rev-vdW-DF2//r²SCAN+rVV10 predicts that the etch step Cl2(g) → 2 Cl (each on 1 Ta) (Cl2 breaking its Cl-Cl bond) on bare cubic TaN(100), distorted (1.54 nm² cell) (remark: not checked against measurements; its electronic state is in doubt; the ideal slab's distortion is peculiar to this cell) has a reaction energy from the separated reactants to the product of -5.41 eV.

rev-vdW-DF2//r²SCAN+rVV10 gives the reaction Ge2H6(g) → Ge2H5* + H* (dissociative adsorption) at facing atoms of two dimer rows (bare Si and bare Si) on clean Si(001)-2×1 (2.36 nm² cell) (remark: not checked against measurements; a state with two lone dangling bonds may have a lower, spin-polarized form) a reaction energy relative to the separated reactants of -2.16 eV.

RPBE//r²SCAN+rVV10 gives the reaction AlMe2* → AlMe* + Me* (further dissociation; following AlMe3 → AlMe2* + Me*; the grafted Al is bonded to two Al of the surface) on bare Al(111) (1.10 nm² cell) (remark: not checked against measurements) a net energy change on reaction, ΔE of 0.21 eV.

rev-vdW-DF2 gives AlF2I* → AlF2* + I* on the Al-terminated Ni2Al3(10-11) surface (remark: this method puts whole depositions too far uphill) a reaction energy for separately adsorbed reactants and products of 0.03 eV.

optB88-vdW//rev-vdW-DF2 predicts that the reaction Al(CH3CH(CH2)CH3)2(acac)* → Al(CH3CH(CH2)CH3)(acac)* + CH3CH(CH2)CH3* on Al/Ru-terminated RuAl(110) (acac: acetylacetonate) (remark: this method puts whole depositions too far uphill) has a reaction energy for separately adsorbed reactants and products of -0.44 eV.

rev-vdW-DF2 gives the surface dissociation step CH3CH(CH3)NCHCNC(CH3)CH3* + * → CH3CH(CH2)NCHCNC(CH3)CH3* + H* on Co/Si-terminated CoSi2(110) (remark: not checked against measurements) a reaction energy for separately adsorbed reactants and products of 0.20 eV.

RPBE//r²SCAN+rVV10 predicts that the etch step COF2(g) → COF (on 1 Ni and 1 O) + F (on 2 Ni), with the surface's Ni-O parted (COF2 breaking its C-F bond) on bare NiO(100) (1.38 nm² cell) (remark: not checked against measurements; no Hubbard U) has a reaction energy from the separated reactants to the product of -0.08 eV.

r²SCAN+rVV10//rev-vdW-DF2 gives OC(O)CC(O)O(ads) → OC(O)CCO(ads) + O(ads) on the Ir(100) surface (remark: not checked against measurements) a reaction energy for separately adsorbed reactants and products of 0.40 eV.

optB88-vdW//rev-vdW-DF2 predicts that the reaction Hf(CH3O)(MeCp)2(CH3)(NH)* + H* → Hf(CH3O)(MeCp)2(NH)* + CH4* on Hf/N-terminated HfN(100) (remark: this method puts whole depositions too far uphill) has a reaction energy for separately adsorbed reactants and products of -0.63 eV.

r²SCAN+rVV10//rev-vdW-DF2 gives the reaction ZrCp2Cl2* + AlH2* → ZrCp2Cl* + AlH2Cl* on Al-terminated D023-ZrAl3(110) (remark: this method puts whole depositions too far uphill) a reaction energy for separately adsorbed reactants and products of -0.69 eV.

r²SCAN+rVV10//rev-vdW-DF2 gives the elementary step SiH3CH3* → CH3* + SiH3* on the Si-terminated C54-TiSi2(111) slab bearing 4.4 CH3CH(CH3)O species per nm² (slab cell with a surface area of 1.36 nm²) (remark: not checked against measurements; the surface itself rearranges; the layer rearranges into a lower form than its reference; an adsorbed state may be short-lived; the layer rearranges into a higher form than its reference, and a lower one may exist; the layer has a lower arrangement that the search missed; the search may have missed a lower arrangement of the layer) a reaction energy for separately adsorbed reactants and products of 0.82 eV.

rev-vdW-DF2//r²SCAN+rVV10 predicts that the reaction O-H* + (O)2BCl* → (O)3B* + HCl (later ligand exchange; following O-H* + BCl3 → O-BCl2* + HCl and then O-H* + O-BCl2* → (O)2BCl* + HCl; the grafted B is bonded to two O and one OH of the surface) on hydroxyl-covered α-Al2O3(0001) surface bearing 15.3 bridging OH groups nm⁻² (in-plane supercell area 1.37 nm²) (remark: not checked against measurements) has an E_rxn to fully separated products of 0.28 eV, a ΔE(ads. products), pre-desorption reaction energy of -0.21 eV and a ΔE_des of the gaseous product of 0.49 eV.

rev-vdW-DF2 predicts that the decomposition of AlI* to Al* and I* on the (110) surface of CoAl, Al/Co-terminated and precovered with 6.6 O per nm² (slab cell with a surface area of 0.91 nm²) (remark: this method puts whole depositions too far uphill) has a reaction energy for separately adsorbed reactants and products of 0.31 eV.

optB88-vdW//rev-vdW-DF2 gives the dissociation of adsorbed HCHO into adsorbed CH2 and O on the Ru(0001) surface precovered with 1.9 MeCp ligands per nm² (slab cell with a surface area of 1.59 nm²) (remark: not checked against measurements) a reaction energy for separately adsorbed reactants and products of -0.99 eV.

RPBE//rev-vdW-DF2 gives the decomposition of SiCl3CH3* into SiCl2CH3* and Cl* over the Mo/Si-terminated (110) facet of MoSi2 in its tetragonal phase (remark: not checked against measurements) a reaction energy for separately adsorbed reactants and products of -0.38 eV.

RPBE//rev-vdW-DF2 gives the reaction CH3OH* → CH3O* + H* on Rh(211) precovered with 9.4 CO per nm² (1.07 nm² cell) (remark: not checked against measurements) a reaction energy for separately adsorbed reactants and products of 0.48 eV.

rev-vdW-DF2 gives CH2N* → HCN* + H* on the Al-terminated NiAl(100) surface (remark: not checked against measurements) a reaction energy for separately adsorbed reactants and products of -0.22 eV.

RPBE//r²SCAN+rVV10 gives the reaction O-H* + ScCp3 → O-Sc(C5H5)2* + CpH (first ligand exchange) on α-cristobalite SiO2(101) with 4.9 single silanols per nm² (1.63 nm² cell) (remark: not checked against measurements) an E_rxn (non-interacting reactants to non-interacting products) of -0.37 eV, a reaction energy ΔE at the best site sampled, with reactants and products at infinite separation of -0.45 eV, a reaction energy ΔE_r before product desorption, referenced to the separated reactants of -0.20 eV and an energy required to desorb the gaseous product of -0.17 eV.

rev-vdW-DF2//r²SCAN+rVV10 predicts that the reaction SiH3* → SiH2* + H* (decomposition of an adsorbed fragment; the group's H moves to a surface P atom that is three or more bonds from its site, and its Si atom bonds to a surface In atom that is two bonds from its site) at two bonded surface atoms (In-SiH3 and P-H) on InP (110) surface, otherwise clean (in-plane supercell area 1.47 nm²) (remark: not checked against measurements) has a net energy change on reaction, ΔE of 0.57 eV and an E_rxn to the product, at the best site located of 0.30 eV.

ωB97M-V//r²SCAN+rVV10 predicts that the ligand transfer F* + SiHCl(CH3)2 → H* + SiFCl(CH3)2, which hands H to a top Mg atom (originally bonded to 5 F) on (110) surface of MgF2 (1.58 nm² slab cell) (remark: not checked against measurements; the ligand ends on another atom) has an energy of the separated products relative to the separated reactants of 0.92 eV and an energy change on desorption of the gaseous product of 0.38 eV.

RPBE//rev-vdW-DF2 gives the reaction SiH2I2* → SiH2I* + I* on Si-terminated MnP-type RhSi(011) (axes b < a < c) precovered with 4.4 CH2CHCH2 per nm² (slab cell with a surface area of 1.58 nm²) (remark: not checked against measurements; the layer rearranges into a higher form than its reference, and a lower one may exist) a reaction energy for separately adsorbed reactants and products of 1.29 eV.

PBE0-D3(BJ) on r²SCAN+rVV10 geometries gives the reaction B-C + HBr → B-Br + H-C of one molecule with one B-C bond in amorphous SiBCN with 8% H (modelled as Si28B24N54C8H10) (at one 1.55 Å bond picked as typical, with the attacked B bonded to 2 N and 1 C, and the leaving C to 2 B and 2 Si at angles of 99°, 111° and 118° to the bond) (remark: the same calculation in r2SCAN+rVV10 missed its lab check on reaction energies; the glass is a bond-switching model; this glass's gap and easiest reactions may be those of defects; the molecule splits at another bond first) an E(product) − E(empty glass) − E(free molecule) of 0.68 eV.

rev-vdW-DF2//r²SCAN+rVV10 gives the etch step (*Ge)SiCl3 + H(g) → *Ge• + SiHCl3(g) (H• breaking the last Si-Ge back bond, from the Si side) on Ge(111), with one H on each top Ge atom (1.25 nm² cell) (remark: not checked against measurements) an energy of the separated products relative to the separated reactants of -1.18 eV, a ΔE from separated reactants to adsorbed products, prior to desorption of -1.46 eV and an energy change on desorption of the gaseous product of 0.28 eV.

RPBE//r²SCAN+rVV10 predicts that the reaction BH3(g) → BH2* + H* (dissociative adsorption; BH2 goes to the Ge atom and H to the Sn atom) at neighbouring atoms of two dimers in one row (bare Ge and bare Sn) on clean Ge(001)-2×1 (2.56 nm² cell) (remark: not checked against measurements) has a reaction energy relative to the separated reactants of -0.21 eV.